With HSE, we obtain for the Kᵢ[0] defect in CsK₂CdF₅ (Immm, orthorhombic) (36-site supercell, all Δμ = 0 relative to the elemental phases) (remark: doubtful: it includes the strain energy of another functional's geometry) a ΔEf of 1.75 eV.